Formula; System; Method; Remark; Result
porous carbon-doped oxide (SiCOH) with a methyl-to-silicon ratio of 2:3 (Si27C18O45H54 supercell); reaction Si-CH3 + H2S → Si-SH + CH4 of one molecule with one Si-CH3 bond, one bond chosen for a low TS, 1.84 Å long, coordination 3 O + 1 C at the attacked Si and 3 H + 1 Si at the leaving C, angles to the bond at that C 111°, 111°, 112°; r²SCAN on r²SCAN+rVV10 geometries; "the same calculation in r2SCAN+rVV10 missed its lab check on reaction energies; the glass is a bond-switching model"; reaction energy (relative to the gas-phase molecule and pristine glass, by-product in the gas phase, negative if exothermic) -0.63 eV
Si2H6* → SiH3SiH2* + H* on Ni/Si-terminated NiSi(111) with 1.7 preadsorbed CH2CHCH2 per nm²; periodic surface cell of 1.16 square nanometres; rev-vdW-DF2; "not checked against measurements; an adsorbed state may be short-lived; it may split as it lands"; ΔE of reaction with adsorbates at infinite separation -1.21 eV
a-SnO2; reaction Sn-O + CH3OH → Sn-OCH3 + H-O of one molecule with one Sn-O bond, attack at the Sn of one SnO6 unit, 2.13 Å bond taken as typical, leaving O shared by 3 Sn at 99° and 105° to this bond; r²SCAN+rVV10; "this method missed its lab check on reaction energies; a learned potential made the glass; other bonds change too; the search is unsure in glasses with a metal; the molecule falls apart with no barrier; the attacked bond doesn't fully break; includes a lasting rearrangement of the glass"; energy of the product minus that of the free molecule plus the empty glass 1.77 eV
amorphous GeSe; reaction Ge-Se + NH3 → Ge-NH2 + H-Se of one molecule with one Ge-Se bond, mean over 3 typical bonds; r²SCAN+rVV10; "this method missed its lab check on reaction energies; a learned potential made the glass; many such bonds gave no path; at some sites the attacked bond doesn't fully break"; energy of the product minus that of the free molecule plus the empty glass 1.26 eV
the reaction N2H4* + I* → NH2NH* + HI* on Mo/N-terminated β-Mo2N(001); -; r²SCAN+rVV10//rev-vdW-DF2; not checked against measurements; ΔE of reaction with adsorbates at infinite separation 1.84 eV
β-Si3N4(0001) with 6.0 F and 6.0 NH per nm²; "etch step (*N)2SiF2 + HF(g) + HF(g) → (*N)SiF3 + *NH + HF(g) (HF breaking the Si-N back bond, with a second HF as the proton's relay; once the site has reacted with 1 HF; the site also has a dative bond to *NH2), 1.50 nm² cell"; HSE06-D3(BJ)//r²SCAN+rVV10; "not checked against measurements; other bonds change too"; "energy of reaction for infinitely separated reactants and products -1.44 eV; E(separated products) − E(separated reactants) at the best site found -1.49 eV; reaction energy from separated reactants to adsorbed products -1.74 eV; desorption energy E_des of the volatile product 0.30 eV"
dissociation of adsorbed SiCl2 into adsorbed SiCl and Cl on Rh(100); -; optB88-vdW//rev-vdW-DF2; not checked against measurements; ΔE of reaction with adsorbates at infinite separation -1.25 eV
AlN (10-10) facet with one Al–NH2 bond per top Al and one N–H bond per top N; "reaction N-AlMeCl* + NH2 → N-AlCl(NH2)* + Me (ligand's substitution by a radical; following N-H* + AlMe2Cl → N-AlMeCl* + CH4; the grafted Al is bonded to one N and one NH2 of the surface), computational cell spanning 0.93 nm^2"; RPBE//r²SCAN+rVV10; not checked against measurements; "energy of reaction ΔEr (reactants and products both separated) -1.12 eV; reaction energy from isolated reactants to adsorbed products (before desorption) -1.04 eV; desorption energy of the gaseous byproduct -0.08 eV"
otherwise clean GaSb(110) surface; "reaction SH* → S* + H* (decomposition of an adsorbed fragment; the group's H moves to a surface Sb atom that is three or more bonds from its site, and its S atom bonds to a surface Sb atom that is bonded to its site) at two bonded surface atoms (Ga-SH and Sb-H), 1.58 nm² simulation cell"; rev-vdW-DF2//r²SCAN+rVV10; not checked against measurements; "ΔrE 1.52 eV; best-site reaction energy to the product, among the sites sampled 0.60 eV"
bare tetragonal SrTiO3(001), SrO-ended; etch step SF4(g) → F (on 2 Sr) + F (on 3 Sr and 1 Ti) + SF2 (on 2 O and 2 Sr), with the surface's Ti-O, Sr-O and Sr-O parted (SF4 breaking its S-F bond), 1.21 nm² cell; rev-vdW-DF2//r²SCAN+rVV10; not checked against measurements; product energy with respect to the separated reactants -4.64 eV
the reaction BH3* + F* → BH2* + HF* on Mo(321) precovered with 10.8 F per nm²; 1.11 nm² cell; RPBE//rev-vdW-DF2; "not checked against measurements; the layer rearranges into a higher form than its reference, and a lower one may exist"; ΔE of reaction with adsorbates at infinite separation 0.28 eV
the reaction PF2O* → PFO* + F* on Pt(111); -; r²SCAN+rVV10//rev-vdW-DF2; not checked against measurements; ΔE of reaction with adsorbates at infinite separation 1.00 eV